La1 Rb1 S2 in R-3m, [0001] axis strained uniaxially by +0.8% by DFT (PBEsol) => average electron effective mass 0.64 m₀
aluminium niobate in P-4m2 by DFT (PBE) (remark: doubtful) => average electron effective mass 0.71 m₀
NbWReS6, sheet by DFT (PBE) => average electron effective mass 1.02 m₀
SnC3O8 in C2/m by DFT-LDA (remark: doubtful) => average electron effective mass 0.42 m₀
Ga2 Ge1 O7 Si1 in Cm by WC => average electron effective mass 0.31 m₀
Bi1 Cl9 Rb3 Sb1 in P3m1 by DFT (PBEsol) => average electron effective mass 0.97 m₀
Mg1 O2 Pb1 in P4mm by vdW-DF-cx (remark: doubtful: it relaxed to a cell whose proportions differ from the given one's by over 8%) => average electron effective mass 0.52 m₀
Mg1 O2 Sn1 in P4mm by r2SCAN+rVV10 => average electron effective mass 0.52 m₀
C8 Ge1 Si7 in Pm by TPSS (remark: doubtful) => average electron effective mass 0.35 m₀
MgZn3O4 in Pmm2, +0.8% uniaxial strain along [100] by PBE+U => average electron effective mass 0.25 m₀
rock-salt SrTe in Fm-3m, +3% biaxial strain in the (001) plane by DFT (PBE) (remark: doubtful) => average electron effective mass 0.38 m₀
Ge3 O8 Ti1 in P2/m by DFT (PBEsol) => average electron effective mass 0.44 m₀
cubic perovskite strontium zirconium oxide by r2SCAN meta-GGA => average electron effective mass 0.51 m₀
Mg1 Te2 Zn1 in P-4m2, (110) in-plane biaxial strain of +0.8% by DFT (PBE) => average electron effective mass 0.12 m₀
mercurous sulphate in P2/c, (001) in-plane biaxial strain of -1% by rev-vdW-DF2 => average electron effective mass 0.38 m₀
Y2SSe2 in P-6m2 by rSCAN => average electron effective mass 0.82 m₀